DFT results

PBEsol+DMFT at 600 K predicts that Li4MoO4 in #63 (double counting: following, bands: pbesol, kelvin: 600) has a magnetic ions' share of the states at the poorer edge of that gap of 70 %. r2SCAN+DMFT at 600 K predicts that Ca3V2O7 in #36 (double counting: following, bands: r2scan, kelvin: 600) has a magnetic ions' share of the states at the poorer edge of that gap of 0.00 %. PBEsol+DMFT at 600 K predicts that rutile-type CrO2 (double counting: following, kelvin: 600) has a magnetic ions' share of the states at the poorer edge of that gap of 0.00 %. PBEsol+DMFT at 600 K predicts that Fe5O7 in Cm has a magnetic ions' share of the states at the poorer edge of that gap of 34 %.